First-principles data

Within r²SCAN+rVV10, a neutral As vacancy in RbK2Cu3As2 (R-3m) (32-atom cell, from the pure elements) is found to have a ΔEf of 3.54 eV.
Within r2SCAN meta-GGA, a Ni-for-Al substitution in delafossite silver aluminum oxide (R-3m, no. 166) (1 out of 7) is found to have a M_tot per cell of 1 μB and a largest local spin magnetic moment μ_spin of 1.056 μB.
Within r2SCAN meta-GGA, hexagonal Y2Ir6AlB3 (P-6m2, no. 187) is found to have a crystal density of 13.41 g/cm3, an average distance from each atom to its closest neighbor of 2.367 angstrom, an a of 5.462 angstrom, a unit-cell parameter c of 6.663 angstrom, a mean nearest-neighbour (NN) distance of boron for a coordination number of 6 of 2.251 angstrom and a mean nearest-neighbour (NN) distance of aluminum for a coordination number of 6 of 2.432 angstrom.
Within DFT (PBEsol), a Re-for-Mo substitution in monoclinic Zr6MoAg (C2/m, no. 12) (1 out of 4) is found to have a near-Fermi-level density of states (DOS, window half-width ≈ 0.4 eV) of 1.024 states/eV per atom.
An Ir-for-Pt substitution in orthorhombic TiTaPtAl3 (Amm2, no. 38) (1 out of 6) was studied in MACE-MPA-0 (machine-learned potential), where its substitution energy equals 0.51 eV.
W substituting for Si in HfSiO4 (I41/amd) (1 in 8) was studied in HISS, where its calculated largest energy gap near the Fermi level equals 3.567 eV, its calculated gap between the highest occupied and lowest unoccupied levels equals 3.050 eV, its M_tot per cell equals 2 μB and its largest local spin magnetic moment μ_spin equals 0.893 μB. Experimentally, undoped HfSiO4 (amorphous) has a band gap of 6.0 eV.
Within HSE06 hybrid DFT, a Ni-for-Pd substitution (next to 4 Au, 7 Pd and 1 W) in orthorhombic WPd4Au (Pmmm, no. 47) (1 out of 24) is found to have a near-Fermi-level density of states (DOS, window half-width ≈ 0.4 eV) of 0.417 states/eV per atom.
monoclinic Sc6BSe5 (C2/m, no. 12) was studied in HSE06 hybrid DFT, where its near-Fermi-level density of states (DOS, window half-width ≈ 0.4 eV) equals 0.362 states/eV per atom.
Within vdW-DF3-opt2, the (110) surface of LiGaO2 (I-42d) (9.5 Å film) is found to have a conduction band minimum below the vacuum level of 3.83 eV.
orthorhombic platinum diboride (PtB2) (Pmmn, no. 59) was studied in r2SCAN meta-GGA, where its a equals 3.083 angstrom, its unit-cell parameter b equals 4.801 angstrom, its unit-cell parameter c equals 4.045 angstrom, its crystal density equals 12.02 g/cm3, its average distance from each atom to its closest neighbor equals 1.919 angstrom and its mean nearest-neighbour (NN) distance of platinum for a coordination number of 8 equals 2.252 angstrom.
Within Stillinger-Weber (force field), monoclinic Cd4ZnSe3S2 (C2, no. 5) is found to have a compression modulus of 61 GPa.
A Mn-for-vanadium substitution in B2 VRu (Pm-3m, no. 221) (dopant: Mn, 12.5%) was studied in r2SCAN meta-GGA, where its spin polarization around the Fermi energy equals 54.34 %, its M_tot per cell equals 8.373 μB and its largest local spin magnetic moment μ_spin equals 3.858 μB.